Computed values

According to DFT (r2SCAN), SrCaPtGa (space group Amm2) has a ΔHf of -0.8 eV/atom.

At the DFT (r2SCAN) level, Cr4InAlC2 (space group P-6m2) shows a ΔHf of 0.0 eV/atom.

At the DFT (r2SCAN) level, V4Co5Sb5 (space group I-4) shows a ΔHf of -0.2 eV/atom.

At the r2SCAN+rVV10 level, Rb3TlI4 (space group I4/mmm) shows a ΔHf of -1.5 eV/atom.

According to DFT (r2SCAN), HfCo4P2 (space group P42/mnm) has a ΔHf of -0.7 eV/atom.

At the r2SCAN+rVV10 level, K4Sr2TiAs4 (space group Cc) shows a ΔHf of -1.0 eV/atom.

According to DFT (r2SCAN), La2Pt4CuAs3 (space group P-4m2) has a ΔHf of -1.0 eV/atom.

At the r2SCAN+U level, Na2WF6 (space group P4_2/mnm) shows a ΔHf of -2.9 eV/atom.